wadeite-type K2Si4O9 | DFT-r2SCAN | root-mean-square displacement of K along one axis at 0 K: 0.060 Å | root-mean-square displacement of Si along one axis at 0 K: 0.040 Å | root-mean-square displacement of O along one axis at 0 K: 0.056 Å
LaBiCu2O2S2 (P4mm) | DFT-r2SCAN (remark: signs depend on the cell's orientation) | piezoelectric stress constant (e15): -1.86 C m⁻² | piezoelectric stress constant (e31): -0.41 C m⁻² | piezoelectric stress constant (e33): -0.61 C m⁻²